Calculated properties

Calculations on tetragonal ZrV$_2$B$_2$ in I4/mmm with DFT (r2SCAN) yield a DOS at E$_F$ of 0.42 per eV per atom.
Calculations on tetragonal Ca$_2$LaGaN in P4/mmm with DFT (r2SCAN) yield a DOS at E$_F$ of 0.72 per eV per atom.
With DFT (r2SCAN), we obtain for cubic Ca$_4$Rh$_3$H$_{12}$ in Im-3m a DOS at E$_F$ of 0.13 per eV per atom.
Calculations on hexagonal Y$_3$AuGa$_3$Ge$_2$ in P-62m with DFT (r2SCAN) yield a DOS at E$_F$ of 0.47 per eV per atom.
With DFT (r2SCAN), we obtain for monoclinic Sc$_8$CoAu$_2$ in C2/m a DOS at E$_F$ of 0.49 per eV per atom.
With DFT (r2SCAN), we obtain for orthorhombic Sr$_2$AgGa$_5$ in Cmcm a DOS at E$_F$ of 0.34 per eV per atom.
With DFT (r2SCAN), we obtain for orthorhombic LaYRhGe in Amm2 a DOS at E$_F$ of 0.64 per eV per atom.
With DFT (r2SCAN), we obtain for tetragonal Y$_2$MgCo in P4/mmm a DOS at E$_F$ of 0.36 per eV per atom.
With DFT (r2SCAN), we obtain for orthorhombic ScZr$_2$Sb in Cmcm a DOS at E$_F$ of 0.89 per eV per atom.
Calculations on orthorhombic KNb$_8$O$_{14}$ in Pbam with DFT (r2SCAN) yield a DOS at E$_F$ of 0.14 per eV per atom.
Calculations on tetragonal La$_2$ScAu$_3$Al$_4$ in P-4m2 with DFT (r2SCAN) yield a DOS at E$_F$ of 0.65 per eV per atom.
With DFT (r2SCAN), we obtain for monoclinic Ti$_4$Nb$_2$Ge$_3$N$_3$ in C2/c a DOS at E$_F$ of 0.48 per eV per atom.
With r²SCAN+rVV10, we obtain for tetragonal La$_3$RuTe$_2$ in I4/mmm a DOS at E$_F$ of 0.44 per eV per atom.
With DFT (r2SCAN), we obtain for tetragonal Ru$_2$GaGe in P4/mmm a DOS at E$_F$ of 0.47 per eV per atom.
Calculations on La2Au3Zn4Sn in P-4m2 with DFT (r2SCAN) yield a DOS at E$_F$ of 0.63 per eV per atom.
Calculations on rhombohedral Ca$_2$In$_{17}$ in R-3m with DFT (r2SCAN) yield a DOS at E$_F$ of 0.38 per eV per atom.